| Formula | Symmetry | System | Method | Remark | Surface energy [J/m²] |
|---|---|---|---|---|---|
| PtLa2Ba | R-3m, No. 166 | (11-20)-oriented surface, 6.3 Å film | HSE06 | doubtful: it includes the strain energy of another functional's geometry | 0.64 |